DFT results

crystal & symmetry & case & method & result \\
\hline
CdAl2Se2Te2 & C2 & - & GGA-PBEsol & hole conductivity effective mass (directional harmonic mean) 0.311 m0; Voigt–Reuss–Hill shear modulus 18.38 GPa; Hill-averaged Young's modulus 46.65 GPa \\
PtPdSi2 & Pmc21 & +1.2% biaxial strain in the (010) plane & GGA-PBE & distance from Pd to its farthest first-shell neighbor 2.937 Å; strain perpendicular to the (010) plane -1.167 % \\